First-principles data

single W adatom on Cu(100) with 0.25 ML In substituted into the top layer by r²SCAN+rVV10 (remark: the adatom is metastable, as it's lower once it enters or rearranges the surface; functionals disagree on its spin; the added element's arrangement is assumed) => nearest-neighbor Cu distance at the lowest-energy site 2.45 angstrom, vertical distance above the outermost atom of the clean surface, at the minimum-energy site 1.31 angstrom, Bader charge at the lowest-energy site 0.20 e, magnitude of the adatom's Hirshfeld magnetic moment (spin only) at the lowest-energy site 3.34 μ_B